Compound; Space group; Theory; Result
Rb2VTeSe2; C2/m; r2SCAN+rVV10 shifted to the HSE06 gap; "long-wavelength index of refraction 2.23; electronic part of the relative permittivity (ε_el) 4.96; RI at 589 nm 2.53; optical birefringence (λ → ∞) 0.370; refractive-index anisotropy at 589 nm 0.704; absorption threshold for vertical transitions at α = 1 μm⁻¹ 2.14 eV"
BaAg2GeSe3S; Cm; r2SCAN+rVV10 shifted to the HSE06 gap; "long-wavelength index of refraction 2.59; electronic part of the relative permittivity (ε_el) 6.69; RI at 589 nm 2.85; optical birefringence (λ → ∞) 0.242; refractive-index anisotropy at 589 nm 0.317; absorption threshold for vertical transitions at α = 1 μm⁻¹ 2.33 eV"
C8H12CuN4O6V2; P2_1/c; r2SCAN+rVV10 shifted to the HSE06 gap; "long-wavelength index of refraction 1.83; electronic part of the relative permittivity (ε_el) 3.34; RI at 589 nm 1.87; optical birefringence (λ → ∞) 0.117; refractive-index anisotropy at 589 nm 0.134; Abbe number 24"
Rb3GaF6; P-1; r2SCAN shifted to the HSE06 gap; "long-wavelength index of refraction 1.43; electronic part of the relative permittivity (ε_el) 2.04; RI at 589 nm 1.44; optical birefringence (λ → ∞) 0.002; refractive-index anisotropy at 589 nm 0.002; Abbe number 100"
Ag4HfTe4; I-42m; r2SCAN+rVV10 shifted to the HSE06 gap; "long-wavelength index of refraction 2.81; electronic part of the relative permittivity (ε_el) 7.91; RI at 589 nm 3.20; optical birefringence (λ → ∞) 0.006; refractive-index anisotropy at 589 nm 0.021; absorption threshold for vertical transitions at α = 1 μm⁻¹ 2.53 eV"
Lu2CI2; P-3m1; r2SCAN shifted to the HSE06 gap with spin–orbit coupling; "long-wavelength index of refraction 2.79; electronic part of the relative permittivity (ε_el) 7.79; RI at 589 nm 3.02; optical birefringence (λ → ∞) 0.276; refractive-index anisotropy at 589 nm 0.179; absorption threshold for vertical transitions at α = 1 μm⁻¹ 1.73 eV"
K3NdAc2Se6; C2/m; r2SCAN+rVV10 shifted to the HSE06 gap; "long-wavelength index of refraction 2.21; electronic part of the relative permittivity (ε_el) 4.89; RI at 589 nm 2.34; optical birefringence (λ → ∞) 0.115; refractive-index anisotropy at 589 nm 0.151; Abbe number 12"
Mn(SO4)2; R3; r2SCAN+U shifted to the HSE06 gap; "long-wavelength index of refraction 2.24; electronic part of the relative permittivity (ε_el) 5.00; RI at 589 nm 2.62; optical birefringence (λ → ∞) 0.005; refractive-index anisotropy at 589 nm 0.039; absorption threshold for vertical transitions at α = 1 μm⁻¹ 1.86 eV"